{"compound": "CdSe", "space_group": "P63mc", "system": "interstitial lithium atom at an I₂-type stacking fault on (0001), net charge +1 e", "method": "r²SCAN (VASP)", "net atomic charge of Li from Bader analysis, lowest-energy site in the fault [e]": 0.9, "d_min(Li–Se) at the minimum-energy site in the fault [Å]": 2.598, "Q_Bader(Li), far from the fault [e]": 0.9, "smallest lithium–selenium separation well away from the fault [Å]": 2.612}
{"compound": "InP", "space_group": "F-43m", "system": "interstitial Li at the coherent twin boundary on (111), a rotation twin, charge +1", "method": "r²SCAN (VASP)", "net atomic charge of Li from Bader analysis, lowest-energy site in the fault [e]": 0.9, "d_min(Li–P) at the minimum-energy site in the fault [Å]": 2.549, "Q_Bader(Li), far from the fault [e]": 0.9, "smallest lithium–phosphorus separation well away from the fault [Å]": 2.551}